{"compound": "gas-phase dissociative ionization e⁻ + Fe(OH)(Me-amd) → Fe(Me-amd) + OH⁺ + 2 e⁻", "system": "Me-amd: N,N'-dimethylacetamidinato", "method": "B2GP-PLYP-D3(BJ)//ωB97X-D3(BJ)", "remark": "not checked against measurements; a ground state's spin is unsure", "thermochemical threshold energy at 0 K [eV]": 17.63}
{"compound": "gas-phase dissociative electron attachment e⁻ + SnCl2(OtBu) → SnCl(OtBu)⁻ + Cl", "method": "r²SCAN-D4//ωB97X-D3(BJ)", "remark": "not checked against measurements", "thermochemical threshold energy at 0 K [eV]": 0.87}
{"compound": "gas-phase ion-pair formation e⁻ + InH2Et → InH2⁻ + C2H5⁺ + e⁻", "method": "ωB97M-V//ωB97X-D3(BJ)", "remark": "not checked against measurements", "thermochemical threshold energy at 0 K [eV]": 9.15}
{"compound": "dissociative attachment process e + TiHF2 → H + TiF2⁻ in the gas phase", "method": "ωB97M-V//ωB97X-D3(BJ)", "remark": "not checked against measurements", "thermochemical threshold energy at 0 K [eV]": 1.72}
{"compound": "dissociative attachment process e + SiF4 → F⁻ + SiF3 in the gas phase", "method": "CCSD(T)//ωB97X-D3(BJ)", "remark": "not checked against measurements", "thermochemical threshold energy at 0 K [eV]": 3.75}
{"compound": "gas-phase dissociative ionization e⁻ + Si(NH2)(OMe)2 → Si(OMe)2 + NH2⁺ + 2 e⁻", "method": "CCSD(T)//ωB97X-D3(BJ)", "remark": "not checked against measurements", "thermochemical threshold energy at 0 K [eV]": 13.54}
{"compound": "gas-phase dissociative ionization e⁻ + AlH(iPr) → Al(iPr) + H⁺ + 2 e⁻", "method": "PBE0-D3(BJ)//ωB97X-D3(BJ)", "remark": "not checked against measurements", "thermochemical threshold energy at 0 K [eV]": 15.68}
{"compound": "dissociative attachment process e + SF3Cl → F⁻ + SF2Cl in the gas phase", "method": "B2GP-PLYP-D3(BJ)//ωB97X-D3(BJ)", "remark": "not checked against measurements", "thermochemical threshold energy at 0 K [eV]": 0.27}
{"compound": "gas-phase dissociative ionization e⁻ + PO(OMe)2 → PO(OMe) + OCH3⁺ (rearranged) + 2 e⁻", "method": "PBE0-D3(BJ)//ωB97X-D3(BJ)", "remark": "not checked against measurements", "thermochemical threshold energy at 0 K [eV]": 9.25}
{"compound": "gas-phase ion-pair dissociation e⁻ + MoClBr2 → MoBr2⁺ + Cl⁻ + e⁻", "method": "CCSD(T)//ωB97X-D3(BJ)", "remark": "not checked against measurements", "thermochemical threshold energy at 0 K [eV]": 8.80}
{"compound": "gas-phase dissociative electron attachment e⁻ + MgH(OiPr) → Mg(OiPr)⁻ + H", "method": "B2GP-PLYP-D3(BJ)//ωB97X-D3(BJ)", "remark": "not checked against measurements", "thermochemical threshold energy at 0 K [eV]": 1.70}
{"compound": "reaction CHF2CF2(g) + e⁻ → CHF2⁺(g) + CF2(g) + 2e⁻", "system": "parent molecule: 1,1,2,2-tetrafluoroethyl radical", "method": "ωB97M-V//ωB97X-D3(BJ)", "remark": "not checked against measurements", "thermochemical threshold energy at 0 K [eV]": 10.85}
{"compound": "gas-phase ion-pair dissociation e⁻ + Mo(O)H → MoH⁺ + O⁻ + e⁻", "method": "r²SCAN-D4//ωB97X-D3(BJ)", "remark": "not checked against measurements", "thermochemical threshold energy at 0 K [eV]": 12.35}
{"compound": "gas-phase dissociative electron attachment e⁻ + Ta(NtBu)(OH) → Ta(OH)⁻ + NtBu", "method": "r²SCAN-D4//ωB97X-D3(BJ)", "remark": "not checked against measurements", "thermochemical threshold energy at 0 K [eV]": 5.53}
{"compound": "gas-phase DEA pathway from InH(NH2) to the fragment anion NH2⁻ and its neutral counterpart InH", "method": "r²SCAN-D4//ωB97X-D3(BJ)", "remark": "not checked against measurements", "thermochemical threshold energy at 0 K [eV]": 1.17}
{"compound": "gas-phase dissociative electron attachment e⁻ + Ta(tBu)Cl4 → TaCl4 + tBu⁻", "method": "B2GP-PLYP-D3(BJ)//ωB97X-D3(BJ)", "remark": "not checked against measurements", "thermochemical threshold energy at 0 K [eV]": 2.23}
{"compound": "gas-phase dissociative electron attachment e⁻ + SiEt(OMe)2 → SiEt(OMe)⁻ + OCH3", "method": "PBE0-D3(BJ)//ωB97X-D3(BJ)", "remark": "not checked against measurements", "thermochemical threshold energy at 0 K [eV]": 3.01}
{"compound": "gas-phase dissociative ionization e⁻ + TaCl4(dmp) → TaCl4 + dmp⁺ (rearranged) + 2 e⁻", "system": "dmp: 3-dimethylaminopropyl", "method": "B2GP-PLYP-D3(BJ)//ωB97X-D3(BJ)", "remark": "not checked against measurements", "thermochemical threshold energy at 0 K [eV]": 8.36}
{"compound": "gas-phase ion-pair dissociation e⁻ + SnClI → SnI⁺ + Cl⁻ + e⁻", "method": "ωB97M-V//ωB97X-D3(BJ)", "remark": "not checked against measurements", "thermochemical threshold energy at 0 K [eV]": 7.25}
{"compound": "H⁻ + GaH2·THF channel in gas-phase DEA to the adduct GaH3·THF", "system": "thf: tetrahydrofuran", "method": "B2GP-PLYP-D3(BJ)//ωB97X-D3(BJ)", "remark": "not checked against measurements", "thermochemical threshold energy at 0 K [eV]": 2.98}
{"compound": "the gas-phase dissociative ionization e⁻ + OEt → C2H5⁺ + O + 2 e⁻", "system": "parent molecule: ethoxyl radical", "method": "r²SCAN-D4//ωB97X-D3(BJ)", "remark": "not checked against measurements; a structure keeps a stray imaginary mode", "thermochemical threshold energy at 0 K [eV]": 12.27}
{"compound": "gas-phase ion-pair formation e⁻ + Bi(NMe2)3 → Bi(NMe2)2⁺ + NMe2⁻ + e⁻", "method": "PBE0-D3(BJ)//ωB97X-D3(BJ)", "remark": "not checked against measurements", "thermochemical threshold energy at 0 K [eV]": 7.55}
{"compound": "the gas-phase dissociative electron attachment e⁻ + GeCl2(NH3) → GeCl(NH3)⁻ (as loosely held pieces) + Cl", "method": "CCSD(T)//ωB97X-D3(BJ)", "remark": "not checked against measurements", "thermochemical threshold energy at 0 K [eV]": 3.32}
{"compound": "gas-phase ion-pair formation e⁻ + EtOH → CH3CHOH⁺ + H⁻ + e⁻", "system": "parent molecule: ethanol", "method": "r²SCAN-D4//ωB97X-D3(BJ)", "remark": "not checked against measurements", "thermochemical threshold energy at 0 K [eV]": 9.88}
{"compound": "dissociative attachment process e + TaI5 → I + TaI4⁻ in the gas phase", "method": "B2GP-PLYP-D3(BJ)//ωB97X-D3(BJ)", "remark": "not checked against measurements", "thermochemical threshold energy at 0 K [eV]": 0.04}
{"compound": "reaction SnH3(NH2)(g) + e⁻ → SnH3⁺(g) + NH2(g) + 2e⁻", "method": "PBE0-D3(BJ)//ωB97X-D3(BJ)", "remark": "not checked against measurements", "thermochemical threshold energy at 0 K [eV]": 10.65}
{"compound": "gas-phase dissociative ionization e⁻ + GeMe(OMe)3 → Ge(OMe)3 + CH3⁺ + 2 e⁻", "method": "B2GP-PLYP-D3(BJ)//ωB97X-D3(BJ)", "remark": "not checked against measurements", "thermochemical threshold energy at 0 K [eV]": 13.19}
{"compound": "inelastic electron–CF3COOH collision yielding the anion H⁻ and a CF3CO2⁺ cation made of loosely bound fragments in the gas phase", "system": "parent molecule: trifluoroacetic acid", "method": "PBE0-D3(BJ)//ωB97X-D3(BJ)", "remark": "not checked against measurements", "thermochemical threshold energy at 0 K [eV]": 11.69}
{"compound": "the gas-phase ion-pair formation e⁻ + AlCl2(NiPr2) → AlCl(NiPr2)⁺ + Cl⁻ + e⁻", "method": "ωB97M-V//ωB97X-D3(BJ)", "remark": "not checked against measurements", "thermochemical threshold energy at 0 K [eV]": 7.69}
{"compound": "gas-phase dissociative electron attachment e⁻ + Ir(Me-amd)(CO)2 → Ir(CO)2⁻ + Me-amd", "system": "Me-amd: N,N'-dimethylacetamidinato", "method": "r²SCAN-D4//ωB97X-D3(BJ)", "remark": "not checked against measurements", "thermochemical threshold energy at 0 K [eV]": 2.09}
{"compound": "the gas-phase dissociative ionization e⁻ + Al(iBu)Cl2 → AlCl2⁺ + iBu + 2 e⁻", "method": "ωB97M-V//ωB97X-D3(BJ)", "remark": "not checked against measurements", "thermochemical threshold energy at 0 K [eV]": 11.25}
{"compound": "gas-phase ion-pair formation e⁻ + SnMe3(tBu) → SnMe2(tBu)⁺ + CH3⁻ + e⁻", "method": "r²SCAN-D4//ωB97X-D3(BJ)", "remark": "not checked against measurements", "thermochemical threshold energy at 0 K [eV]": 9.03}